According to LAK, rutile iridium oxide (uniaxial [001] strain of -1.5%) has a DOS near EF (about ±0.2 eV) of 0.514 states/eV per atom, a strain energy of 4.068 meV/atom and a uniaxial stress (+ tensile, − compressive) of -7.238 GPa.
At the DFT (PBEsol) level, Cd2 Cl1 F1 H4 Rb2 [I4/mmm] (in the unit cell of Rb₂Mg₂H₄ClF) shows a calculated VBM–CBM gap of 0.00 eV.
According to r2SCAN meta-GGA, ScPtCd [I4mm] has a cell volume per atom of 18.5 Å³/atom.
At the mBEEF level, Ge1 Ta1 V1 [P4/nmm] shows a cell volume per atom of 14.8 Å³/atom.